KLiZnTe$_2$ [I$\bar{4}$m2] by r2SCAN => one-third of the trace of the high-frequency dielectric tensor 5.486, mean long-wavelength refractive index 2.342, birefringence n$_∥$ − n$_⊥$ relative to the optic axis -0.173
Ag$_2$Pb$_2$Se$_3$ [C2/m] by r2SCAN (remark: doubtful) => one-third of the trace of the high-frequency dielectric tensor 12.62, mean long-wavelength refractive index 3.552
ordered Cd$_{0.25}$Hg$_{0.25}$Zn$_{0.5}$S [R3m] by PBEsol (remark: doubtful) => one-third of the trace of the high-frequency dielectric tensor 7.319, mean long-wavelength refractive index 2.705
Ge (germanium) [P4$_3$2$_1$2] by r2SCAN => one-third of the trace of the high-frequency dielectric tensor 26.19, mean long-wavelength refractive index 5.118; vs lab value: Ge (Fd-3m): refractive index = 4.01 (IR window material); Ge (cubic, Fd-3m): electronic permittivity = 16
MgScAlS$_4$ [Imma] by PBEsol (remark: doubtful) => one-third of the trace of the high-frequency dielectric tensor 6.540, mean phonon thermal conductivity κ$_{ph}$ at a temperature of 300 K 9.698 W/(m·K), lattice thermal conductivity (κ$_{xx}$ + κ$_{yy}$ + κ$_{zz}$)/3 at 300 K with one isotope per element 9.756 W/(m·K), mean long-wavelength refractive index 2.557
ordered Al$_{0.25}$Ga$_{0.75}$P$_{0.5}$Sb$_{0.5}$ [C2], (100) biaxial strain, ε = -3% by PBEsol (remark: doubtful) => one-third of the trace of the high-frequency dielectric tensor 13.05, mean long-wavelength refractive index 3.612
MgSnBr$_6$ [R$\bar{3}$], (0001) biaxial strain, ε = -1.5% by PBEsol (remark: doubtful) => one-third of the trace of the high-frequency dielectric tensor 5.366, mean long-wavelength refractive index 2.316
Cu$_2$GaBTe$_2$Se$_2$ [C2] by PBEsol (remark: doubtful) => one-third of the trace of the high-frequency dielectric tensor 12.36, mean long-wavelength refractive index 3.516
Na2Ca2AsP [P-4m2] by r2SCAN => one-third of the trace of the high-frequency dielectric tensor 5.539, mean long-wavelength refractive index 2.353, birefringence n$_∥$ − n$_⊥$ relative to the optic axis 0.001
trigonal CsIrSe2 [No. 164], in the CsIrS2 lattice by AK13 => one-third of the trace of the high-frequency dielectric tensor 8.459, mean long-wavelength refractive index 2.908
ordered Sn$_{1.5}$GeSi$_{0.5}$N$_4$ [R3m] by PBEsol (remark: doubtful) => one-third of the trace of the high-frequency dielectric tensor 7.243, mean phonon thermal conductivity κ$_{ph}$ at a temperature of 300 K 19.44 W/(m·K), lattice thermal conductivity perpendicular to the c axis at 300 K 18.29 W/(m·K), lattice thermal conductivity κ$_L$ along c at 300 K 21.74 W/(m·K), lattice thermal conductivity (κ$_{xx}$ + κ$_{yy}$ + κ$_{zz}$)/3 at 300 K with one isotope per element 20.15 W/(m·K), mean long-wavelength refractive index 2.691
CdBeSSe [Pmn2$_1$] by r2SCAN+D4 => one-third of the trace of the high-frequency dielectric tensor 5.625, mean long-wavelength refractive index 2.372
ordered Mg$_{0.2}$Zn$_{0.8}$O [I$\bar{4}$m2] by PBEsol (remark: doubtful) => one-third of the trace of the high-frequency dielectric tensor 4.664, mean phonon thermal conductivity κ$_{ph}$ at a temperature of 300 K 29.14 W/(m·K), lattice thermal conductivity perpendicular to the c axis at 300 K 32.62 W/(m·K), lattice thermal conductivity (κ$_{xx}$ + κ$_{yy}$ + κ$_{zz}$)/3 at 300 K with one isotope per element 31.43 W/(m·K), mean long-wavelength refractive index 2.160
K2AgAs [Cmcm] by r2SCAN => one-third of the trace of the high-frequency dielectric tensor 6.203, mean long-wavelength refractive index 2.490
Hf$_2$TiO$_6$ [C2/m] by BLYP => one-third of the trace of the high-frequency dielectric tensor 4.536, mean long-wavelength refractive index 2.130
Ca$_2$In$_4$SO$_7$ [R3m] by r2SCAN+D3(BJ)-ATM => one-third of the trace of the high-frequency dielectric tensor 4.115, mean long-wavelength refractive index 2.029
Rb$_2$SeCl$_4$IBr [I4mm], (110) biaxial strain, ε = +1.2% by r2SCAN+D3(BJ)-ATM => one-third of the trace of the high-frequency dielectric tensor 3.757, mean long-wavelength refractive index 1.938
Mg$_3$Cd$_3$HfO$_8$ [C2/m] by r2SCAN+D3(BJ) => one-third of the trace of the high-frequency dielectric tensor 3.936, mean long-wavelength refractive index 1.984
Cu$_2$GaBTe$_4$ [I$\bar{4}$], uniaxially strained by -0.5% along [100] by r2SCAN (remark: doubtful) => one-third of the trace of the high-frequency dielectric tensor 11.34, mean long-wavelength refractive index 3.367
NaAgF$_2$ [P2$_1$/m], uniaxially strained by -1% along [100] by PBEsol (remark: doubtful) => one-third of the trace of the high-frequency dielectric tensor 3.381, mean long-wavelength refractive index 1.839
KNa$_2$POS$_3$ [Cm], (001) biaxial strain, ε = +1.5% by r2SCAN+D3(BJ)-ATM => one-third of the trace of the high-frequency dielectric tensor 3.198, mean long-wavelength refractive index 1.788
BaMg$_2$Pb$_3$S$_6$ [C2/m] by PBEsol (remark: doubtful) => one-third of the trace of the high-frequency dielectric tensor 8.795, mean long-wavelength refractive index 2.966
Cs$_2$Rb$_2$Li$_2$BiSb [Pm] by r2SCAN+D3(BJ)-ATM (remark: doubtful) => one-third of the trace of the high-frequency dielectric tensor 5.869, mean long-wavelength refractive index 2.423
Al$_5$NP$_4$ [R3m] by PBEsol (remark: doubtful) => one-third of the trace of the high-frequency dielectric tensor 8.340, mean long-wavelength refractive index 2.888